Calculated properties

## HfGe2TiO8 [I-4, no. 82]
DFT (r2SCAN) results
volume per atom: 9.9 Å^3/atom

## MgCdZn2Si2O8 [C2/m, no. 12]
MACE-MPA-0 (machine-learned potential) results
isotropic aggregate V_S: 3.575 km s⁻¹
Debye temperature from elastic constants: 543.5 K

## RuNiGeSi [P21/m, no. 11]
optB86b-vdW results
electronic density of states near the Fermi level (within about 0.2 eV): 0.375 states/eV per atom

## Ir3CoCu2Al6 [Amm2, no. 38], Ru_{Ir} defect (next to 8 Al, 4 Cu and 2 Ir), 16.7% Ru substitution
DFT (PBE) results
electronic density of states near the Fermi level (within about 0.4 eV): 0.351 states/eV per atom

## Pt2Ni3 [C2/m], (001) surface, 4.2 Å film
vdW-DF-cx results
remark: doubtful: it includes the strain energy of another functional's geometry
surface energy per unit area: 2.97 J/m²

## PdNi2 [P-3m1], neutral O interstitial, 27-atom cell
DFT (PBE) results
electronic density of states near the Fermi level (within about 0.4 eV): 1.448 states/eV per atom
DOS spin polarization near E_F: -57.89 %
largest atomic spin magnetic moment: 0.766 μ_B

## Na5LiC6 [Imm2, no. 44], (010) surface plane, film thickness 12.1 Å
HSE06@PBE results
calculated E_g (direct): 4.664 eV

## MgCdAsCl [P3m1, no. 156], (11-20) surface plane, film thickness 6.6 Å
PBEsol+D3 results
remark: doubtful: it includes the strain energy of another functional's geometry
surface energy per unit area: 0.45 J/m²

## PdPt2Ni [Pmmm], (110) surface, 8.9 Å film
WC results
electronic density of states near the Fermi level (within about 0.2 eV): 1.732 states/eV per atom
DOS spin polarization near E_F: -38.03 %
largest atomic spin magnetic moment: 0.893 μ_B

## fcc Cu, (001) surface plane, film thickness 7.1 Å
EAM (force field) results
surface energy per unit area: 1.29 J/m²
lab value: Cu (fcc, Fm-3m): mean surface energy = 1.75 J/m²

## HfTiSbP [P63mc, no. 186], As_{P} defect, 1-in-8 replacement
DFT (PBE) results
electronic density of states near the Fermi level (within about 0.4 eV): 0.378 states/eV per atom

## LiCl [Immm, no. 71], neutral V_{Cl} defect, 54-atom supercell at +1.5% equibiaxial strain parallel to (110), Cl-rich growth conditions
DFT (PBE) results
remark: doubtful: it includes the strain energy of another functional's geometry
energy of formation: 4.51 eV